[r²SCAN ΔSCF on r²SCAN+rVV10 geometries] Ru(0001) (clean surface), C atom (in C13H17HfO; bonded to H, 2 C and Hf, and to Ru of the surface; one of 2 alike) of reacted Hf(MeCp)2Me(OMe) (split into C13H17HfO (on Ru) and CH3 (on Ru)), adsorbed at a surface density of 0.63 × 10¹⁴ per cm² (remark: not checked against measurements; other products may be lower): core-level C 1s binding-energy shift (relative to C bonded to H, 2 C and Hf in gaseous Hf(MeCp)2Me(OMe), 1.41, 1.42 and 2.54 Å from its heavy neighbours, after adding the adsorbate-free surface's work function) = -0.09 eV, initial-state part of the C 1s shift (relative to C bonded to H, 2 C and Hf in gaseous Hf(MeCp)2Me(OMe), 1.41, 1.42 and 2.54 Å from its heavy neighbours, after adding the adsorbate-free surface's work function) = 2.25 eV, final-state (screening) part of the C 1s shift (relative to C bonded to H, 2 C and Hf in gaseous Hf(MeCp)2Me(OMe), 1.41, 1.42 and 2.54 Å from its heavy neighbours, after adding the adsorbate-free surface's work function) = -2.34 eV
[r2SCAN] amorphous InGaZnO4, O atom (bonded to 1 In, 1 Ga and 1 Zn; 2.46 Å from the defect) at an O vacancy holding one H (charge -1; as H on metal; the missing O was bonded to 2 In, 1 Ga and 1 Zn; nearest metals Zn at 1.6 Å, Ga at 2.2 Å, In at 2.4 Å, Ga at 3.1 Å and In at 3.3 Å) (remark: such values missed their lab check; a learned potential made the glass; metals trap two of the electrons, and in HSE06 such forms are almost never as stable as charge +1): NQCC C_Q for ¹⁷O = -3.77 MHz, quadrupole asymmetry parameter η = 0.82
[ωB97M-V//ωB97X-D3(BJ)] gas-phase dissociation Co(acac)3⁺ → Co(acac)2⁺ + acac, acac: acetylacetonato (remark: not checked against measurements): D(0 K) = 2.05 eV
[transition-state theory on HSE06-D3(BJ)//r²SCAN+rVV10] hydrogen-terminated Si(001)-2×1 surface with SB steps in the non-rebonded configuration, reaction SiCl4(g) + H* → SiCl3* + HCl(g) (exchange with a surface group; the two bonds swap partners) at a surface Si atom at a step's edge, 4.73 nm² slab cell (remark: not checked against measurements): common logarithm of the barrier-crossing frequency per free site, in s⁻¹, from the gas at 1 Torr and 400 °C = -13.5, common logarithm of the barrier-crossing frequency per free site, in s⁻¹, from the gas at 1 Torr and 600 °C = -9.8, common logarithm of the barrier-crossing frequency per free site, in s⁻¹, from the gas at 1 Torr and 800 °C = -7.5, common logarithm of the barrier-crossing frequency per free site, in s⁻¹, from the gas at 1 Torr and 1000 °C = -5.8, log10 of the rate constant in s⁻¹ from the adsorbed state at 400 °C = -5.6, log10 of the rate constant in s⁻¹ from the adsorbed state at 600 °C = -1.4
[RPBE] face-centered cubic elemental rhodium, Ga_Rh defect (remark: the same calculation in PBEsol missed its lab check): elastic dipole P, with Pij = P δij (positive for expansion of the host) = 0.7 eV
[LDA] 4-layer-thick MoSe2 sheet with an AbA-BcB-CaC-AbA stacking arrangement, stacking read from the bottom up, capitals denote anions, doped in a symmetric double-gate geometry, carrier temperature 300 K, ions clamped, steps taken as upper minus lower vacuum after extrapolating each to halfway between the outermost atomic planes (remark: the same calculation in r2SCAN+rVV10 missed its lab check): electrostatic potential step at ne = 3×10¹³ cm⁻² = -75.0 mV
[PBEsol on r²SCAN geometries] TiAlN2 (No. 141), Li_Al defect, atomically ordered alloy (remark: not checked against measurements): Li impurity formation energy, referenced to bulk Li and bulk Al = -0.16 eV
[optB88-vdW//rev-vdW-DF2] surface decomposition of SiBrCH3* to SiCH3* + Br* on the Si termination of tetragonal-phase MoSi2(112) (remark: the same calculation in rev-vdW-DF2 missed its lab check): energy barrier for the surface reaction from the adsorbed initial state = 0.22 eV
[r2SCAN] a-In-Ga-O (cation ratio In:Ga = 1:5), In atom (bonded to 6 O; 2.47 Å from the defect) at interstitial H (charge -1; as H on metal; nearest metals Ga at 1.6 Å, In at 2.5 Å, Ga at 3.0 Å, Ga at 3.2 Å and Ga at 3.5 Å) (remark: such values missed their lab check, which had only other elements; a learned potential made the glass; usually not the lowest form at this charge): ¹¹⁵In NQCC (C_Q) = 113 MHz, quadrupole asymmetry parameter η = 0.35
[r²SCAN+rVV10] methylated a-SiO2 (SiOCH model) with 2.8 Si-CH3 and 1.4 OH per nm², inhibitor layer of 1,3-diisopropylimidazol-2-ylidene (bound by IiPr + H* → C9H17N2*), lateral cell area: 1.45 nm² (remark: this method missed its lab check on layers' densities and losses; one more molecule would fit; one patch of a glass that a learned potential made; the slab may have a lower form): reaction energy per additional molecule on increasing the coverage from 0 to 0.7 nm⁻² = -1.56 eV, reaction energy per additional molecule on increasing the coverage from 0.7 to 1.4 nm⁻² = -1.02 eV
[optB88-vdW//r²SCAN+rVV10] hydroxylated (-111) surface of monoclinic HfO2 with terminal and bridging OH coverages of 2.3 and 2.3 nm⁻², respectively, reaction Hf(NMe2)4 → HfC6H18N3* + C2H6N(H)* (in which the surface's O-H bond parts, with what it took from the surface in brackets; Hf(NMe2)4 = tetrakis(dimethylamido)hafnium), lateral cell area: 1.31 nm² (remark: not checked against measurements): reaction energy before product desorption, relative to the separated reactants, with the surface annealed = -4.63 eV
[PBE0-D3(BJ)//ωB97X-D3(BJ)] the gas-phase dissociative ionization e⁻ + OiPr → Me2CO⁺ + H + 2 e⁻, parent molecule: isopropoxyl radical (remark: not checked against measurements): 0 K thermochemical limit for the reaction = 9.95 eV
[r²SCAN with semicore states] amorphous In2O3, O atom (bonded to 4 In at 2.09 to 2.23 Å), undefected host, quenched structure no. 3 (remark: such values missed their lab check; a learned potential made the glass): NQCC C_Q for ¹⁷O = -1.67 MHz
[optB88-vdW//rev-vdW-DF2] CH3CC* → CH2CC* + H* on Al/Ir-terminated IrAl(110) (remark: not checked against measurements): reaction energy with each species adsorbed separately = 0.19 eV
[r2SCAN] a-In–Ga–Zn–O with cation ratio In:Ga:Zn = 5:1:6, O atom (bonded to 1 In, 1 Ga and 2 Zn; 2.72 Å from the defect) at interstitial H (charge +1; as a hydroxyl; nearest metals Zn at 2.2 Å, Zn at 2.3 Å, Zn at 2.4 Å, In at 2.8 Å and In at 2.9 Å) (remark: such values missed their lab check; a learned potential made the glass): NQCC C_Q for ¹⁷O = -2.36 MHz, quadrupole asymmetry parameter η = 0.79
[HSE06] disilicon dinitride oxide (No. 36), (Al_Si + V_O) complex, charge 0, spin 1/2, about C1 symmetry, nucleus: O with 2 Si at 1.62 to 1.63 Å, 3.72 Å from the atom with the most spin, mean of 2 alike (remark: this charge is never the stable one): smallest-magnitude principal value of the ¹⁷O hyperfine tensor = -3.52 MHz, oxygen-17 hyperfine interaction tensor eigenvalue with the middle absolute value = -3.61 MHz, ¹⁷O A-tensor eigenvalue of largest magnitude = -4.98 MHz, core contribution to the ¹⁷O Fermi contact term = 0.26 MHz
[ωB97M-V/SMD//B3LYP-D4] conversion of Si(OH)3(OB(OH)2) and H2O2 into B(OH)2(OOH) and Si(OH)4 in water, 1 mol dm⁻³ in pure water, undissociated forms, no explicit solvent (remark: checked against only a few measurements): Gibbs free energy change for the reaction at 25 °C = 6.3 kJ/mol, electronic energy change of the reaction = 10.9 kJ/mol
[HSE06] m-zirconium(IV) oxide, V_Zr defect, charge -1, spin 1/2, about C1 symmetry, nucleus: O with 1 O at 1.31 Å and 1 Zr at 2.75 Å, part of the defect and with the most spin (remark: the state is in doubt): smallest-magnitude principal value of the ¹⁷O hyperfine tensor = 55.3 MHz, oxygen-17 hyperfine interaction tensor eigenvalue with the middle absolute value = 59.4 MHz, ¹⁷O A-tensor eigenvalue of largest magnitude = -268 MHz, core contribution to the ¹⁷O Fermi contact term = 90.8 MHz
[r²SCAN-D4//ωB97X-D3(BJ)] the gas-phase dissociative electron attachment e⁻ + ZrCpCl3 → ZrCpCl2⁻ + Cl (remark: not checked against measurements; a ground state's spin is unsure): 0 K thermochemical limit for the reaction = 3.77 eV
[HSE06] Heusler ScNi2Sn, r2SCAN-relaxed structure: ρ₀λ product (constant mean free path approximation) = 12.9 ×10⁻¹⁶ Ω m²
[ωB97M-V//ωB97X-D3(BJ)] gas-phase dissociative electron attachment e⁻ + WPhF5 → WPhF4⁻ + F (remark: not checked against measurements): 0 K thermochemical limit for the reaction = 1.82 eV
[harmonic transition-state theory on RPBE//rev-vdW-DF2] surface decomposition of CH3F* to CH3* + F* on the Si termination of tetragonal-phase WSi2(112): log10(kf/s⁻¹) at 200 °C = 6.2, log10(kf/s⁻¹) at 300 °C = 7.2, log10(kf/s⁻¹) at 400 °C = 7.9, log₁₀(k_−1/s⁻¹), reverse step, per site with θ = 1 for each reacting adsorbate, T = 300 °C = -17.8, log10 of the reactive sticking coefficient at 300 °C = -7.5
[transition-state theory on optB88-vdW//r²SCAN+rVV10 (no better than guessing on published processes)] uncovered Ru(0001) vs. NH2/NH-terminated amorphous Si3N4 (4.3 and 4.3 per nm² respectively), initial uptake of tetrakis(dimethylamido)titanium after the inhibitor (dimethylamino)trimethylsilane (100 Pa; a full layer wherever it stays), precursor partial pressure 10 Pa (remark: r2SCAN+rVV10 missed its lab check on sticking probabilities; first steps on ideal surfaces, not a film's selectivity; one patch of a glass that a learned potential made; the limits are for a further step that takes 1 s or no time; the slab has a lower form; this approach missed its lab check on selectivity; uptake on Ru(0001) may be too high): minimum log10 ratio of the uptake rate on Ru(0001) to that on Si3N4 at 150 °C = -15.9, minimum log10 ratio of the uptake rate on Ru(0001) to that on Si3N4 at 250 °C = -13.4, minimum log10 ratio of the uptake rate on Ru(0001) to that on Si3N4 at 350 °C = -11.7, upper limit of log10 of the uptake rate on Ru(0001) over that on Si3N4 at 150 °C = -10.3, upper limit of log10 of the uptake rate on Ru(0001) over that on Si3N4 at 250 °C = -8.8, upper limit of log10 of the uptake rate on Ru(0001) over that on Si3N4 at 350 °C = -7.8
[optB88-vdW//rev-vdW-DF2] elementary step CH3NH2* + * → CH3* + NH2* on Si-terminated NbSi2(10-12) (remark: not checked against measurements; the surface itself rearranges): reaction energy with each species adsorbed separately = -1.32 eV
[optB88-vdW//rev-vdW-DF2] SiH2Cl2 adsorbed on the (10-12) facet of TaSi2 with Si as the terminating layer (remark: the same calculation in rev-vdW-DF2 missed its lab check on binding energies; some starts fell apart, so it may be short-lived): ΔG_ads (harmonic approximation, 200 °C, 10 Pa) = 0.52 eV, ΔG_ads (harmonic approximation, 300 °C, 10 Pa) = 0.78 eV, ΔG_ads (harmonic approximation, 400 °C, 10 Pa) = 1.03 eV
[PBE0-D3(BJ)] gas-phase reaction SrCp2 + H2O → SrCp(OH) + CpH: magnitude of the imaginary vibrational frequency at the first-order saddle point = 629 1/cm, transition-state O-H bond length (bond being broken) = 1.442 Å, transition-state Sr-C bond length (bond being broken) = 3.016 Å, C-H distance of the forming bond at the TS = 1.264 Å, Sr-O distance of the forming bond at the TS = 2.286 Å
[harmonic transition-state theory on optB88-vdW//rev-vdW-DF2] reaction CH* → C* + H* on Si-terminated C54-TiSi2(111) (remark: the same calculation in rev-vdW-DF2 missed its lab check on barriers): log10(kf/s⁻¹) at 200 °C = 2.4, log10(kf/s⁻¹) at 300 °C = 4.3, log10(kf/s⁻¹) at 400 °C = 5.6
[r²SCAN-D4/SMD//B3LYP-D4 with 12 explicit outer waters] aqueous half-reaction [CrO2F3]⁻ + H2O + 3 H⁺ + 3 e⁻ ⇌ [CrF3(OH)(H2O)2]⁻ (remark: the method's mean absolute error on like measurements is 0.30 V): E⁰ vs. standard hydrogen electrode = 1.29 V
[r²SCAN+rVV10 with HSE06 band edges] 2H-WSe2 (P63/mmc), As on W's site (remark: such peaks were too low in GaN; this method missed its lab check on levels): luminescence peak if a centre of charge 0 captures an electron radiatively = 0.91 eV
[unimolecular rate theory on CCSD(T)//PBE0-D3(BJ)] gaseous CH2CHCHCCCH2, 10 Pa mixed with 100 Pa of N2 (remark: the same calculation in ωB97M-V missed its lab check on main-group rates; faster routes may be missing): log10 of an upper bound on the total one-step unimolecular decomposition rate in s⁻¹ at 100 °C = -34.3, log10 of an upper bound on the total one-step unimolecular decomposition rate in s⁻¹ at 200 °C = -23.9, log10 of an upper bound on the total one-step unimolecular decomposition rate in s⁻¹ at 300 °C = -16.8, log10 of an upper bound on the total one-step unimolecular decomposition rate in s⁻¹ at 400 °C = -11.7, temperature giving an upper bound of 0.01 s⁻¹ on the total first-order rate constant for one-step unimolecular decomposition = 725 °C
[ωB97M(2)//PBE0-D3(BJ)] the gas-phase reaction Mg(tBu)2 → MgH(tBu) + Me2C=CH2 (remark: not checked against measurements): ΔH_rxn at 298 K = 62.0 kJ/mol
[PBEsol] nickel monosilicide (No. 62), Pt randomly substituted for Ni, defect-to-lattice-site ratio 12.0:100, corresponding to 24% of the nickel positions: g(EF), electronic density of states per atom at the Fermi level = 0.28 states/(eV atom)